(100) Fe₂CoNi surface in Pmma, 3.5 Å thick
functional: PBEsol
surface formation energy: 2.75 J/m²